BLYP run on CaHfN₂ (Pmmn) (remark: doubtful) finished: mean electron mass = 0.36 m_e
rVV10 run on C2H4Sb4 (Cc) finished: mean electron mass = 0.57 m_e
rSCAN run on SrPdSb₂O₆ (R3), fixed SrPdBi₂O₆ cell finished: mean electron mass = 1.14 m_e
LDA run on layered perovskite Sr₂TiO₄, biaxial ε_∥ = +1%, (001) plane (remark: doubtful) finished: mean electron mass = 0.61 m_e
GGA-PBEsol run on CsKAu2Cl8 (C2), +1.5% shear strain between [010] and [001] (remark: doubtful) finished: mean electron mass = 5.65 m_e
SCAN run on LiAg₂SbCl₆ (R3) finished: mean electron mass = 0.91 m_e
LMBJ run on CdMgSeTe (Pmn21), on the lattice of HgMgSeTe finished: mean electron mass = 0.21 m_e
GGA-PBEsol run on Sb₂SeS₂, 2D sheet, +1.5% in-plane biaxial strain finished: mean electron mass = 0.20 m_e
r2SCAN+D3(BJ) run on ZrGeO₄ (P4/nbm), biaxial ε_∥ = +2%, (001) plane finished: mean electron mass = 1.62 m_e
HSE06+D3(BJ) run on C₁₂H₁₀Cl₂ZnN₂O₄ (P1̄) finished: mean electron mass = 2.39 m_e
r2SCAN+D3(BJ) run on C₂I₄O₂Pt₂ (C2/c), biaxial ε_∥ = -0.8%, (010) plane (remark: doubtful) finished: mean electron mass = 2.20 m_e
rev-vdW-DF2 run on SOCl2 (P21/m) (remark: doubtful) finished: mean electron mass = 4.91 m_e
GGA-PBEsol run on Na₃BrI₂ (Imm2) finished: mean electron mass = 0.36 m_e
HSE run on Cu3ClI2 (Imm2) finished: mean electron mass = 0.23 m_e
rev-vdW-DF2 run on SnO (Cmce) finished: mean electron mass = 0.30 m_e
r²SCAN run on KHSe (P21/m) (remark: doubtful: it relaxed to a cell whose proportions differ from the given one's by over 8%) finished: mean electron mass = 0.37 m_e
TASK run on Pb₂ScBiO₆ (R3̄) finished: mean electron mass = 0.57 m_e
r2SCAN+rVV10 run on Li₂MnSnS₄ (Pc) finished: mean electron mass = 0.84 m_e
r2SCAN+D3(BJ) run on Ge₆H₂₂N₂O₆P₂ (P2₁/c) finished: mean electron mass = 0.97 m_e
r²SCAN run on K₂HgSiSe₄ (I4̄2m), fixed K₂HgGeSe₄ cell (remark: doubtful) finished: mean electron mass = 0.36 m_e
EV93 run on Ba₃SrPb₂O₆ (P3̄m1) finished: mean electron mass = 0.61 m_e
GGA-PBEsol run on La₂Zr₂O₇ (Fd3̄m), biaxial ε_∥ = -2%, (001) plane finished: mean electron mass = 0.94 m_e
TM run on NbSeSH (R3m), -4.5% uniaxial strain along [11-20] (remark: doubtful) finished: mean electron mass = 0.65 m_e
WC run on LiZrRhSi (F4̄3m) finished: mean electron mass = 0.45 m_e